First-principles data

rev-vdW-DF2 run on cleavage of surface-bound SiI2N(C(CH3)(NCH3))(CH3) into SiIN(C(CH3)(NCH3))(CH3) and I adsorbates on MnP-type RhSi(011) with silicon termination (lattice constants b < a < c) (remark: not checked against measurements) finished: ΔE_rxn (species adsorbed separately) = -0.64 eV
r2SCAN+rVV10 run on uncovered (110) face of molybdenum, surface Mo atom (bonded to 10 Mo, and to Cl of the adsorbate; 0.1 Å above the adsorbate-free surface's top heavy atom; one of 3 alike) beside intact adsorbed SiHCl3, adsorbed at a surface density of 0.89 × 10¹⁴ per cm² (remark: at best metastable, as a reacted form is lower) finished: shortest Mo-Mo bond distance = 2.68 Å, longest Mo–Mo bond = 3.18 Å, interatomic distance of the Mo-Cl bond (substrate to adsorbate) = 2.77 Å
LAK on r2SCAN geometries run on amorphous oxide of Ga and Zn in the atomic ratio 1:5, O atom (bonded to 4 Zn; 3.30 Å from the defect) at an O vacancy (charge 0; the missing O was bonded to 4 Zn; nearest metals Zn at 1.5 Å, Zn at 1.6 Å, Zn at 2.3 Å, Zn at 2.4 Å and Zn at 3.6 Å) (remark: such values missed their lab check; a learned potential made the glass) finished: nuclear quadrupole coupling constant C_Q of ¹⁷O = -2.27 MHz
RPBE//rev-vdW-DF2 run on adsorbed cyclo[CH2CH2CH2CH2CH2CH2CHCH] on the Si-terminated IrSi(011) surface (axes b < a < c) (remark: the same calculation in rev-vdW-DF2 missed its lab check) finished: adsorbate binding energy (negative = attractive) = -0.11 eV, ΔE_f [CH4(g)/H2(g) reference] = 7.96 eV
B2GP-PLYP-D3(BJ)//ωB97X-D3(BJ) run on the gas-phase dissociative ionization e⁻ + IrH(CO)2 → Ir(CO)2 + H⁺ + 2 e⁻ (remark: not checked against measurements; includes a large, rough spin-orbit shift) finished: thermochemical threshold at 0 K = 16.34 eV
HSE06 hybrid DFT run on interstitial O in a stack of amorphous SiO2 between W(110) electrodes with 1.8 more O per nm², N = 8.8×10¹³ cm⁻², 2.0 Å from the electrode's outermost plane at interface 2 (remark: one site in one model) finished: number of electrons transferred from the defect to the electrode (Bader) = -0.31, net atomic charge of O from Bader analysis = -1.47 e
PBE0-D3(BJ)//ωB97X-D3(BJ) run on gas-phase dissociation Hhfac → CF3C(OH)CC(O)CF3 + H, parent molecule: hexafluoroacetylacetone (enol) (remark: not checked against measurements) finished: 0 K bond dissociation energy = 4.94 eV
r2SCAN meta-GGA run on wurtzite AlN with Ca on 16.7% of the cation sites and Hf on 16.7% of the cation sites, (0001) film at -1% biaxial strain, one quasi-random Al32Ca8Hf8N48 cell (remark: not checked against measurements) finished: longitudinal wave velocity along the c axis at constant electric displacement = 7.45 km s⁻¹